Relaxed structures from a DFT study of Te on S's site in free-standing monolayer WSSe (Janus 2H)

They can include metastable forms and reference structures, such as a clean host or a free molecule. Learned potentials proposed many of the starting structures, and made any amorphous part.

A slab (S35Se36TeW36), relaxed in rev-vdW-DF2:
108
Lattice="19.4273 0 0 -9.7137 16.8245 0 0 0 19" pbc="T T F"
Se 6.473 1.868 7.634
Se 9.713 1.868 7.624
Se 12.954 1.868 7.634
Se 4.852 4.671 7.639
Se 8.093 4.673 7.622
Se 11.334 4.673 7.622
Se 14.575 4.671 7.639
Se -3.235 7.476 7.634
Se 0 7.467 7.649
Se 3.235 7.476 7.634
Se 6.474 7.477 7.622
Se 9.714 7.478 7.618
Se 12.953 7.477 7.622
Se -4.856 10.283 7.623
Se -1.618 10.279 7.628
Se 1.618 10.28 7.628
Se 4.856 10.283 7.624
Se 8.095 10.284 7.622
Se 11.333 10.284 7.622
Se -6.476 13.089 7.634
Se -3.239 13.088 7.628
Se 0 13.086 7.626
Se 3.239 13.088 7.628
Se 6.476 13.089 7.634
Se 9.714 13.091 7.639
Se -4.867 15.896 7.649
Se -1.622 15.89 7.628
Se 1.621 15.89 7.628
Se 4.866 15.895 7.649
Se 3.227 1.87 7.679
Se 16.2 1.869 7.679
Se -1.613 4.665 7.679
Se 1.613 4.665 7.679
Se -8.1 15.9 7.68
Se 8.101 15.9 7.679
Se 0 1.87 7.79
W 9.713 -0.001 9.341
W 8.099 2.805 9.341
W 11.328 2.805 9.341
W 6.48 5.611 9.342
W 9.714 5.609 9.335
W 12.947 5.611 9.342
W -4.859 8.416 9.341
W 4.86 8.416 9.341
W 8.096 8.412 9.335
W 11.332 8.412 9.335
W -6.474 11.213 9.341
W -3.237 11.217 9.341
W 0 11.218 9.342
W 3.237 11.217 9.341
W 6.474 11.213 9.341
W 9.714 11.212 9.342
W -1.617 14.02 9.342
W 1.617 14.02 9.342
W 6.482 -0.001 9.352
W 12.945 -0.002 9.351
W 1.662 2.83 9.434
W 4.873 2.807 9.362
W 14.554 2.806 9.362
W 17.765 2.83 9.434
W 0 5.621 9.388
W 3.248 5.622 9.362
W 16.179 5.622 9.362
W -1.621 8.419 9.352
W 1.621 8.419 9.351
W -8.088 14.006 9.362
W -4.853 14.016 9.351
W 4.852 14.016 9.351
W 8.089 14.006 9.362
W -6.464 16.819 9.389
W 6.465 16.818 9.388
W 9.713 16.776 9.434
S 3.298 1.866 10.933
S 6.496 1.869 10.893
S 9.714 1.869 10.883
S 12.931 1.868 10.893
S 16.129 1.865 10.933
S -1.645 4.728 10.933
S 1.645 4.728 10.933
S 4.875 4.684 10.896
S 8.101 4.676 10.88
S 11.327 4.676 10.88
S 14.553 4.684 10.896
S -3.248 7.496 10.893
S 0 7.505 10.905
S 3.248 7.496 10.893
S 6.481 7.482 10.88
S 9.714 7.478 10.876
S 12.946 7.482 10.88
S -4.856 10.282 10.882
S -1.62 10.29 10.887
S 1.62 10.29 10.887
S 4.857 10.282 10.883
S 8.094 10.276 10.88
S 11.334 10.276 10.88
S -6.465 13.069 10.893
S -3.231 13.081 10.887
S 0 13.086 10.884
S 3.231 13.082 10.887
S 6.465 13.069 10.893
S 9.714 13.066 10.896
S -8.061 15.841 10.933
S 8.061 15.841 10.933
S -4.834 15.877 10.906
S -1.612 15.887 10.887
S 1.611 15.886 10.887
S 4.834 15.876 10.905
Te 0 1.871 11.382
